First-principles data

Crystal & Symmetry & Case & Theory & Remark & Result \\
\hline
NH2/H-terminated Si(100)-(2×1) (one of each per dimer, all NH2 on the same side of the dimer row) & - & reaction BuSH → SBu* + H* (by S-H scission, opening one of the surface's Si-Si bonds; BuSH = butanethiol), 1.18 nm² surface unit cell & ωB97M-V//r2SCAN+rVV10 & r2SCAN+rVV10 missed its lab check on barriers & ETS − EIS, with the adsorbed state as initial state (IS) 1.77 eV; saddle-point energy relative to the isolated reactants 1.19 eV \\
the gas-phase insertion SiHCl3 + SiF2 → SiHCl2SiClF2 & - & - & ωB97X-D3(BJ) & - & ΔS‡ (298 K, 1 bar, singlet path, vs. separated reactants) -163.1 J/(mol K); ΔZPE‡ (singlet, relative to separated reactants) 3.8 kJ/mol \\
monoclinic HfO2 & P21/c & hafnium–oxygen divacancy, charge -1, spin 1/2, on the O site with 3 Hf at a mean 2.08 Å, about C1 symmetry, nucleus: O with 4 Hf at 2.14 to 2.26 Å, 2.74 Å from the atom with the most spin & HSE06 & this charge is never the stable one & PAW-sphere p spin population of the atom 0.016 electrons \\
phosphorus-doped oxide (PSG) with 1 P per 8 Si (Si32P4O74 cell) & - & one Cl2 molecule, most stable site in a single supercell, center 2.67 Å from the nearest unperturbed host atom, shortest guest–host distance d(Cl–O) = 2.84 Å, static & r2SCAN+rVV10 & the glass is a bond-switching model & net AIM charge on the molecule 0.00 e; guest molecule bond length 1.970 Å; greatest distance moved by any atom of the glass 0.20 Å; energy cost of deforming the glass 0.12 eV \\
AlN & - & vacant N site next to H at an interstitial site, charge +1, spin 1/2, about C1 symmetry, nucleus: Al with 1 H at 1.76 Å and 3 N at 1.84 to 1.88 Å, 3.37 Å from the atom with the most spin & DD-PBE0 on HSE06 geometries & this charge is never the stable one & e²qQ/h of ²⁷Al 16.9 MHz; site spin magnetisation (Voronoi-cell integration) 0.013 electrons \\
Mo(110)-(2×1) with 0.5 ML of O in threefold hollow sites & - & C atom (bonded to H, C and N; one of 2 alike) of intact adsorbed imidazole, at a coverage of 0.89/nm² & r2SCAN on r2SCAN+rVV10 geometries & at best metastable, as a reacted form is lower & ground-state QTAIM charge of C 0.43 e; Bader charge on C in the core-hole state, including the charge of the hole -0.82 e; adsorbate Bader electron gain in the core-hole state (overstates charge transfer) 0.63; range of initial-state C 1s core-level shifts among like atoms (max − min) 0.32 eV \\
amorphous ternary oxide containing gallium and zinc in a mole ratio of 5 to 1 & - & Ga atom (with a share of the trapped electrons; neighbours O at 1.92, 1.97 and 1.98 Å; nearest metal Ga at 2.54 Å; 2.86 Å from the defect) at interstitial H (charge -1; as a hydroxyl; nearest metals Zn at 2.4 Å, Ga at 2.4 Å, Ga at 2.9 Å, Ga at 3.1 Å and Ga at 3.6 Å) & LAK on r2SCAN geometries & such values missed their lab check; a learned potential made the glass; metals trap two of the electrons, and in HSE06 such forms are almost never as stable as charge +1; includes a lasting rearrangement of the glass & ⁷¹Ga quadrupolar coupling constant C_Q -28.6 MHz; electric field gradient asymmetry parameter 0.67 \\
organosilicate glass (SiCOH) with CH2 as a quarter of its bridges (modelled as Si32C16O48H32) & - & reaction Si-O + H2O → Si-OH + H-O of one molecule with one Si-O bond, at one 1.63 Å bond picked for a low transition state, with the attacked Si bonded to 4 O, and the leaving O to 2 Si at an angle of 134° to the bond & r2SCAN+rVV10 & this method missed its lab check on reaction energies; the glass is a bond-switching model & Gibbs free energy of reaction at 25 °C with each gas at 1 bar 0.56 eV; Gibbs free energy of reaction at 400 °C with each gas at 1 bar 1.16 eV; Gibbs free energy of reaction at 900 °C with each gas at 1 bar 1.92 eV \\
CO adsorbed on Al-terminated Al3Ti(110) & - & - & rev-vdW-DF2 & this method missed its lab check & binding energy to the surface (negative if bound) -1.27 eV; energy of formation from CH4(g), H2O(g) and H2(g) 1.48 eV \\
AlH2(CH2CHCH2) adsorbed on the Al/Ni-terminated NiAl(110) surface & - & - & rev-vdW-DF2 & - & smallest bond length between Al of the adsorbate and Ni of the surface 2.39 Å; shortest adsorbate-surface Al-Al bond length 2.62 Å; smallest bond length between H of the adsorbate and Al of the surface 1.78 Å; smallest bond length between H of the adsorbate and Ni of the surface 1.56 Å; r(Al–C) within the adsorbate 2.00 Å; maximum C–C bond distance in the adsorbate 1.48 Å \\
a-In–Ga–Zn–O with cation ratio In:Ga:Zn = 1:1:2 & - & O atom (bonded to 2 In, 1 Ga and 1 Zn at 1.94 to 2.23 Å), pristine, quenched model 2 & HSE06 on r2SCAN geometries & such values missed their lab check; a learned potential made the glass & ¹⁷O quadrupolar coupling constant C_Q 3.32 MHz \\
rhombohedral ZnInGaO4 & R3m & Y replacing In, ordered model, q = 0, orientational average & HSE06 (partly with r2SCAN force constants) + T-matrix and Boltzmann transport & the same calculation in r2SCAN missed its lab check; the real, disordered material conducts heat much less well & κL at 300 K with 1 × 10¹⁷ defects/cm³ 25.4 W/(m K); phononic thermal conductivity at 300 K with 1 × 10¹⁸ defects per cubic centimeter 25.4 W/(m K); κph (T = 300 K, n_def = 1 × 10¹⁹ cm⁻³) 25.3 W/(m K); κL at 300 K with 1 × 10²⁰ defects/cm³ 24.8 W/(m K); phonon thermal conductivity at 300 K and a defect density of 1 × 10²¹ cm⁻³ 21.2 W/(m K) \\
F⁺ fragment ion production via e⁻ + MoHF → MoH + F⁺ + 2e⁻ in the gas phase & - & - & CCSD(T)//ωB97X-D3(BJ) & not checked against measurements & thermochemical reaction threshold ΔE(0 K) 22.33 eV \\
a-In–Ga–Zn–O with cation ratio In:Ga:Zn = 4:1:1 & - & O atom (bonded to 4 In; 3.11 Å from the defect) at interstitial H (charge -1; as a hydroxyl; nearest metals Ga at 2.4 Å, In at 2.6 Å, In at 2.7 Å, In at 2.8 Å and In at 3.2 Å) & r2SCAN & such values missed their lab check; a learned potential made the glass; metals trap two of the electrons, and in HSE06 such forms are almost never as stable as charge +1; includes a lasting rearrangement of the glass & ¹⁷O quadrupolar coupling constant C_Q 2.59 MHz; electric field gradient asymmetry parameter 0.77 \\
amorphous ternary oxide containing indium and gallium in a mole ratio of 1 to 5 & - & O atom (bonded to 2 In and 1 Ga at 1.91 to 2.19 Å), pristine, quenched model 1 & HSE06 on r2SCAN geometries & such values missed their lab check; a learned potential made the glass; the sign means little, as η is near 1 & ¹⁷O quadrupolar coupling constant C_Q -3.97 MHz \\
polar orthorhombic ZrO2 (space group 29) with cation-site Co at 3.12% and compensating O vacancies on 1.56% of the O sublattice & - & σ = 0, Zr31CoO63 SQS (one configuration), homogeneous P reversal through P4_2/nmc & PBEsol & the same calculation in r2SCAN+rVV10 missed its lab check; real films switch at far lower fields & intrinsic Ec from the steepest slope of the path (forward) 8.7 MV/cm; backward intrinsic coercive field (maximum-slope estimate from the switching path) 6.9 MV/cm \\
second transition state in the aqueous cleavage of the Si-O bond of Si(OH)F2-OH by H3PO4 & - & 3 further explicit waters, etchant at 1 mol/L, associative path; at this point: H transfer & B3LYP-D4/C-PCM & - & Si–O distance to the leaving group 1.670 Å; absolute value of the imaginary frequency 495 cm⁻¹ \\
clean cobalt (0001) surface & - & ordered monolayer of the amine C4H11N (R-NH2 → RNH2*, R = butyl), 4.76 molecules/nm², 1 per cell & rev-vdW-DF2 & not checked against measurements; uncertain by about 0.2 μB & m_spin(coated FM slab) − m_spin(uncoated FM slab) -0.3 μB per molecule \\
CaPdPb & Pnma & r2SCAN structure, axes b < a < c & r2SCAN + Boltzmann transport with a constant mean free path & not checked against measurements & transverse ordinary magnetoresistance Δρ/ρ0 (three-axis mean, B × mean free path = 100 T·nm) 2.3 %; transverse ordinary magnetoresistance Δρ/ρ0 (three-axis mean, B × mean free path = 1000 T·nm) 46 %; longitudinal orbital magnetoresistance Δρ/ρ at Bℓ = 100 T nm, averaged over three axes 0.80 %; longitudinal orbital magnetoresistance Δρ/ρ at Bℓ = 1000 T nm, averaged over three axes 15 % \\
SiO2 on pseudomorphic Si0.75Ge0.25(001) with the in-plane lattice constant of Si & - & Si dangling bond (backed by two Si and one Ge, a centre of the Pb family) near the interface, 0.9 Å into the Si0.75Ge0.25 from interface 1, total charge 0, reaction: Si-H + H2O → Si-OH + H2 & r2SCAN + harmonic transition-state theory & one path at one site in one model; an end point may not be fully relaxed; the reactants have a lower arrangement; only H's modes are counted; no tunnelling; not checked against measurements & kf,H/kf,D at 125 °C 4.5; kf,H/kf,D at 400 °C 2.6 \\
zinc-blende AlP & F-43m & Sn on P's site & HSE06 & a charge may not be stable; not checked against measurements & most positive thermodynamically stable charge state 2 e \\
gas-phase reaction MnF3 → MnF2 + F & - & - & ωB97M(2)//PBE0-D3(BJ) & - & bond dissociation enthalpy at 298 K 315.9 kJ/mol \\
hydroxylated α-Al2O3(0001), with 15.3 bridging OH per nm² & - & Mo atom (in F5Mo; bonded to 5 F, and to O of the surface) of the adsorbed product of the step O-H* + MoF6 → O-MoF5* + HF, coverage 0.73 per nm² & r2SCAN+rVV10 & the product may have lower forms & shortest Mo–F bond 1.84 Å; distance from Mo to its farthest bonded F neighbor 1.89 Å; Mo(adsorbate)-O(surface) bond distance 1.76 Å; vertical position with respect to the top non-H surface atom prior to adsorption 2.4 Å \\
Al5Mo & R-3c & Al vacancy & RPBE & the same calculation in r2SCAN missed its lab check on diffusion in compounds & effective energy of formation of the defect at 300 °C, stoichiometric crystal 0.78 eV \\